## Ti5Se4 (I4/m), Ru substitutional on Ti (Ru_Ti) (7-fold site), site fraction 1/15
hybrid DFT (HSE06) results
near-Fermi-level density of states (DOS, window half-width ≈ 0.4 eV): 0.461 states/eV per atom

## HfCo6As4 (P-6m2), neutral As monovacancy (V_As) (9-fold site), supercell of 33 atoms
DFT (r2SCAN) results
near-Fermi-level density of states (DOS, window half-width ≈ 0.4 eV): 0.557 states/eV per atom
degree of spin polarisation around E_F: 3.20 %
total spin moment m_s of the cell: 10.79 μ_B
largest local spin magnetic moment μ_spin: 1.085 μ_B